Simulation summary

Q: What does HSE06 hybrid DFT give for orthorhombic Y2S3 (space group Fddd) (+1% biaxial strain in the (001) plane)?
A: The calculated minimum direct band gap is 2.838 eV.
In experiments on unstrained Y2S3 (monoclinic, P21/m), the band gap is 2.58 eV.

Q: What does HSE06 hybrid DFT give for monoclinic AgC5N6H3 (space group P2_1/c) (+2.4% uniaxial strain along [001], other dimensions held)?
A: The calculated minimum direct band gap is 3.220 eV.

Q: What does PBE0-1/3 give for SnGe2SiS8 (space group P-4)?
A: The calculated minimum direct band gap is 4.766 eV and the median of the energy distribution of optical transitions is 8.083 eV.

Task: estimate the HSE06+D3 result for orthorhombic CIAs (space group Pmmn).
Answer: calculated minimum direct band gap 3.623 eV